Simulation summary

1. a single Ru adatom on Co(0001) with Mg in a quarter of its top layer: transition-state theory on RPBE (remark: not checked against measurements; the added element's arrangement is assumed; the prefactor is assumed, and may be tenfold off) rate per path of exchange with a surface atom (25 °C) 8.3e-11 s⁻¹, rate per path of exchange with a surface atom (100 °C) 2.9e-06 s⁻¹, rate per path of exchange with a surface atom (250 °C) 0.45 s⁻¹, rate per path of exchange with a surface atom (400 °C) 330 s⁻¹
2. single Ru adatom on the Ta(110) surface whose outermost layer is one-quarter Ag: transition-state theory on r²SCAN+rVV10 (remark: not checked against measurements; the added element's arrangement is assumed; the prefactor is assumed, and may be tenfold off) rate per path of exchange with a surface atom (25 °C) 8.3e-15 s⁻¹, rate per path of exchange with a surface atom (100 °C) 1.8e-09 s⁻¹, rate per path of exchange with a surface atom (250 °C) 0.0021 s⁻¹, rate per path of exchange with a surface atom (400 °C) 4.9 s⁻¹
3. single Ru adatom on the Mo(211) surface: transition-state theory on PBEsol with r²SCAN+rVV10's prefactor (remark: the same calculation in r2SCAN+rVV10 missed its lab check on barriers; the prefactor is assumed, and may be tenfold off) rate per path of exchange with a surface atom (25 °C) 5e-11 s⁻¹, rate per path of exchange with a surface atom (100 °C) 1.8e-06 s⁻¹, rate per path of exchange with a surface atom (250 °C) 0.29 s⁻¹, rate per path of exchange with a surface atom (400 °C) 230 s⁻¹
4. a single Cu adatom on Cu(100) with Cr in a quarter of its top layer: transition-state theory on RPBE with PBEsol's prefactor (remark: not checked against measurements; the added element's arrangement is assumed; the prefactor is assumed, and may be tenfold off) rate per path of exchange with a surface atom (25 °C) 2.7 s⁻¹, rate per path of exchange with a surface atom (100 °C) 760 s⁻¹, rate per path of exchange with a surface atom (250 °C) 470000 s⁻¹, rate per path of exchange with a surface atom (400 °C) 1.7e+07 s⁻¹
5. single Mo adatom on the W(110) surface whose outermost layer is one-quarter Ag: transition-state theory on r²SCAN+rVV10 (remark: not checked against measurements; the added element's arrangement is assumed; the prefactor is assumed, and may be tenfold off) rate per path of exchange with a surface atom (25 °C) 5.2e-16 s⁻¹, rate per path of exchange with a surface atom (100 °C) 2.3e-10 s⁻¹, rate per path of exchange with a surface atom (250 °C) 0.00065 s⁻¹, rate per path of exchange with a surface atom (400 °C) 2.4 s⁻¹
6. single Mo adatom on the Al(100) surface: transition-state theory on RPBE (remark: the same calculation in r2SCAN+rVV10 missed its lab check on barriers; the adatom is metastable, as it's lower once it enters or rearranges the surface; functionals disagree on its spin; the prefactor is assumed, and may be tenfold off) rate per path of exchange with a surface atom (25 °C) 8.6e+10 s⁻¹, rate per path of exchange with a surface atom (100 °C) 2.5e+11 s⁻¹
7. single Mo adatom on the Ru(0001) surface whose outermost layer is one-quarter Mg: transition-state theory on r²SCAN+rVV10 with PBEsol's prefactor (remark: not checked against measurements; the slab's magnetism may be an artefact; the added element's arrangement is assumed; the prefactor is assumed, and may be tenfold off) rate per path of exchange with a surface atom (25 °C) 1.4e-32 s⁻¹, rate per path of exchange with a surface atom (100 °C) 1.2e-23 s⁻¹, rate per path of exchange with a surface atom (250 °C) 1.9e-13 s⁻¹, rate per path of exchange with a surface atom (400 °C) 8.3e-08 s⁻¹
8. lone Ru adatom on two epitaxial Cu monolayers strained to the in-plane lattice of the underlying Ir(111): transition-state theory on PBEsol with r²SCAN+rVV10's prefactor (remark: not checked against measurements; the adatom is metastable, as it's lower once it enters or rearranges the surface; it's partly embedded in the top layer; the added element's arrangement is assumed; the prefactor is assumed, and may be tenfold off) rate per path of exchange with a surface atom (25 °C) 9.4e+10 s⁻¹, rate per path of exchange with a surface atom (100 °C) 2.1e+11 s⁻¹